## ScAlO3 (space group R32)
AM05 results
remark: doubtful
reciprocal of the direction-averaged inverse hole effective mass: 1.764 m₀

## wurtzite AlP
r2SCAN results
reciprocal of the direction-averaged inverse hole effective mass: 0.460 m₀
modulus of rigidity (Hill average): 49.92 GPa
Hill-averaged Young's modulus: 126.5 GPa
elastic stiffness constant C11: 163.8 GPa
elastic stiffness constant C12: 61.63 GPa

## monoclinic CdSnSi2O6 (space group C2/c)
r2SCAN results
remark: doubtful
reciprocal of the direction-averaged inverse hole effective mass: 1.451 m₀

## trigonal ordered In0.5Ga0.5S (space group P-3m1), on the lattice of InGaSe2
LDA results
remark: doubtful: the gap is so narrow that the bands may be inverted
reciprocal of the direction-averaged inverse hole effective mass: 0.421 m₀

## monoclinic Cu3In2AlO6 (space group C2/m), at 3 GPa
PBE results
remark: doubtful
reciprocal of the direction-averaged inverse hole effective mass: 3.527 m₀

## orthorhombic Zr2N2ClBr (space group Pmm2)
PBE results
remark: doubtful
reciprocal of the direction-averaged inverse hole effective mass: 0.688 m₀

## rhombohedral InGaAl2P4 (space group R3m), +1.5% uniaxial strain along [0001], other dimensions held
LDA results
reciprocal of the direction-averaged inverse hole effective mass: 0.329 m₀

## α-Rh2O3, +2% biaxial strain in the (0001) plane
PBEsol results
reciprocal of the direction-averaged inverse hole effective mass: 1.891 m₀
strain energy per atom: 8.126 meV atom⁻¹
average of the two in-plane principal stresses (tension taken as positive): 6.325 GPa

## monoclinic In2GeSiO7 (space group Cm), +2.4% biaxial strain in the (010) plane, other dimensions held
PBE results
remark: doubtful
reciprocal of the direction-averaged inverse hole effective mass: 2.961 m₀
strain energy per atom: 12.79 meV atom⁻¹

## orthorhombic GeTi3O8 (space group Pmmm)
GFN1-xTB (tight binding) results
remark: doubtful
reciprocal of the direction-averaged inverse hole effective mass: 0.958 m₀

## rhombohedral ordered Cr2S1.5Se1.5 (space group R3)
r2SCAN results
reciprocal of the direction-averaged inverse hole effective mass: 0.379 m₀
maximum local spin moment: 2.982 μB

## BN (space group Fmm2), -3% uniaxial strain along [010], other dimensions held
rev-vdW-DF2 results
reciprocal of the direction-averaged inverse hole effective mass: 0.918 m₀
strain energy per atom: 1.153 meV atom⁻¹
uniaxial stress (+ tensile, − compressive): -1.247 GPa